Simulation summary

bixbyite In2O3 [Ia-3], N on O's site, charge -1 | HSE06 hybrid DFT | distance between N and its nearest In neighbour 2.09 angstrom | bond-stretching force constant k between N and its nearest In neighbor 10.2 eV/Å² | d(N–In) for the 2nd–3rd nearest In atoms 2.14 angstrom | k_stretch(N–In) for the 2nd–3rd closest In atoms to N 8.0 eV/Å² | N–In distance (4th nearest In atom) 2.15 angstrom | spring constant along the line from nitrogen to the 4th closest indium atom 7.4 eV/Å²